Simulation summary

compound; symmetry; theory; N 2p orbital occupancy per atom; VBM-referenced center of mass of the occupied N 2p partial DOS [eV]; Br 4p orbital occupancy per atom; VBM-referenced center of mass of the occupied Br 4p partial DOS [eV]
triclinic C₁₅H₁₄BrNO₄; P1; r2SCAN+rVV10; 3.3; -4.62; 5.1; -1.65